compound; space group; system; functional; result
Mo5B6; Cmmm; -; r2SCAN meta-GGA; "ρ_calc 8.35 g/cm³; energy above the lowest-energy combination of other phases 41 meV/atom; atomisation energy per atom 6.40 eV atom⁻¹; DOS at EF 0.39 per eV per atom"
NaGeTe2 (001); P2/m; -; r2SCAN meta-GGA; vacuum work function 3.4 eV
LiHfPdIn; F-43m; temperature: 300; Boltzmann equation in r²SCAN; "direction-averaged lattice contribution to the thermal conductivity at room temperature from Boltzmann transport theory at the r2SCAN level 11.61 W/(m·K); worst-direction phonon thermal conductivity kph at room temperature (Boltzmann transport, r2SCAN) 11.61 W/(m·K); r2SCAN Boltzmann-transport lattice thermal conductivity anisotropy (highest/lowest direction) at room temperature 1.00; r2SCAN Boltzmann-equation mean phonon linewidth relative to frequency at room temperature 0.51 %; relative coherence contribution to the lattice thermal conductivity at room temperature (BTE, r2SCAN) 1.84 %"
ScGaTi2Sn2Nb2O16; P2; -; Meep, on r²SCAN with the gap of HSE06; "WGP ER (λ = 193 nm) 40.8 dB; TM transmittance of the wire-grid polarizer at 193 nm 26 %"